DFT results

Compound	System	Method	Remark	Energy change on moving the solute from a substitutional site in bulk Cu to its most stable site on either fracture surface [eV]
Ru segregated at the Σ3 (111)[1-10] symmetric tilt grain boundary in fcc Cu	one solute atom per 0.66 nm²	r²SCAN	not checked against measurements	0.14